An ordered monolayer of C6H6O (R-OH → RO* + ½ H2, R = phenyl) on pristine Ir(111) (surface density 4.49 molecules per nm², 2 in each cell) was studied in rev-vdW-DF2 (remark: not checked against measurements), where its substrate work function before coating equals 5.79 eV.
Within BEEF-vdW on rev-vdW-DF2 geometries, an ordered monolayer of the carboxylic acid C12H24O3 (R-COOH → RCOO* + ½ H2, R = 11-hydroxyundecyl) on bare Al(111) (3.63 molecules per nm², 1 per cell) (remark: not checked against measurements) is found to have a substrate work function before coating of 4.28 eV.
Within optB88-vdW on rev-vdW-DF2 geometries, an ordered monolayer of the phosphonic acid C8H19O3P (R-PO(OH)2 → RPO3* + H2, R = octyl) on bare Pt(111) (5 molecules per nm², 1 per cell) (remark: not checked against measurements; noisy by about 0.05 eV) is found to have a substrate work function before coating of 5.99 eV.
Within optB88-vdW on rev-vdW-DF2 geometries, an ordered monolayer of the carboxylic acid C3H6O2 (R-COOH → RCOO* + ½ H2, R = ethyl) on pristine Ag(111) (surface density 4.63 molecules per nm², 1 in each cell) (remark: not checked against measurements; noisy by about 0.05 eV) is found to have a substrate work function before coating of 4.77 eV.